Simulation summary

crystal, symmetry, theory, net magnetic moment μ [μ_B/atom]
Sc3B4Se, P-6m2, DFT-PBEsol, 0.00
ordered ZnIn3.75Ga0.25ON4, P1, r2SCAN+rVV10, 0.00